Simulation summary

At the r²SCAN+rVV10 level, a free-standing (111) film of 5 cation layers cut from cubic P-43m HfO2 (in-plane lattice relaxed, with areas as cut, bare, held to its symmetry) (remark: not checked against measurements; keeps its phase only while its symmetry is held) shows a lower principal in-plane strain from the bulk's lattice (positive if tensile) of -3.18 %, a higher principal in-plane strain from the bulk's lattice (positive if tensile) of -3.18 % and an energy gained by relaxing the in-plane lattice of 49.3 meV per cation.
At the r²SCAN+rVV10 level, a substrate-free ultrathin film of anatase-type TiO<sub>2</sub> (parent space group I41/amd, (100) orientation, 8 cation layers) (clean slab with optimized in-plane lattice vectors, areas as cleaved) (remark: not checked against measurements) shows a lower principal in-plane strain from the bulk's lattice (positive if tensile) of -0.90 %, a higher principal in-plane strain from the bulk's lattice (positive if tensile) of -0.41 % and an energy gained by relaxing the in-plane lattice of 4.2 meV per cation.
According to r²SCAN+rVV10, a free-standing (100) slab of polar orthorhombic (Pca21) Hf<sub>0.5</sub>Zr<sub>0.5</sub>O<sub>2</sub> with 4 cation layers (polar c axis, alternating Hf and Zr planes, relaxed in-plane lattice parameters, as-cut areas used, clean surfaces labeled by the as-cut polarization) (remark: not checked against measurements; the film left that phase as it relaxed, and what it became depends on the search) has a lower principal in-plane strain from the bulk's lattice (positive if tensile) of -6.71 %, a higher principal in-plane strain from the bulk's lattice (positive if tensile) of 7.89 % and an energy gained by relaxing the in-plane lattice of 195.0 meV per cation.
According to r²SCAN+rVV10, a free-standing (001) slab of polar orthorhombic (Pca21) ZrO<sub>2</sub> with 8 cation layers (polar c axis, in-plane lattice parameters relaxed, as-cut surface areas, clean surfaces, faces labeled by the as-cut polarization) (remark: not checked against measurements; the film left that phase as it relaxed, and what it became depends on the search) has a lower principal in-plane strain from the bulk's lattice (positive if tensile) of -3.83 %, a higher principal in-plane strain from the bulk's lattice (positive if tensile) of 2.34 % and an energy gained by relaxing the in-plane lattice of 65.4 meV per cation.